Compound; Symmetry; Case; Method; Vacuum work function [eV]
TiPtSi₂; -; (010) thin film, about 9 Å thick, orientation given in the ordered crystal's axes, with aluminum in place of the outermost silicon; DFT-PBEsol; 4.57
In; -; (001) thin film, approximately 13 Å thick, with Zn on the outermost In sites; DFT-PBE; 3.85
MoSnSi; P3₂12; (0001) surface plane, 9.3 Å thick; vdW-DF-cx; 4.21
TiSi; Cmmm; (100) surface, 7.3 Å film; DFT (LDA); 4.11